DFT results

We ran r2SCAN on austenite (iron) (-1% uniaxial strain along [110]) and found that its N(E) within ~0.2 eV of EF is 0.805 states/eV per atom, its average Fermi velocity is 4.546 10⁵ m/s, its spin polarization near the Fermi level is -66.85 %, its largest single-site spin moment (m_max) is 2.840 Bohr magnetons, its strain energy Es is -15.73 meV atom⁻¹ and its uniaxial stress (tension positive) is 7.617 GPa. As measured, unstrained Fe (γ (fcc), Fm-3m) has an ordered moment of 0.7 μB (for Fe, approximate, metastable γ-Fe at low temperature).